[PBEsol] intermetallic Ag7Cd (space group No. 65), under biaxial strain of -2% in the (010) plane: density of states N(E) averaged over approximately E_F ± 0.2 eV = 0.278 states/eV per atom, avg. in-plane stress (+ = tension) = -2.711 GPa
[PBE+D3(BJ)] TaReS2Te2 (space group No. 187): density of states N(E) averaged over approximately E_F ± 0.2 eV = 0.602 states/eV per atom
[rev-vdW-DF2] Hf2Zr2NbN5 (space group R3m): density of states N(E) averaged over approximately E_F ± 0.2 eV = 0.320 states/eV per atom
[PBE] ScCo6InN2 (scandium cobalt indium nitride) (space group No. 123): density of states N(E) averaged over approximately E_F ± 0.2 eV = 0.598 states/eV per atom, spin polarisation of the electronic states near the Fermi level = -18.93 %, largest local magnetic moment (spin contribution) = 0.952 μ_B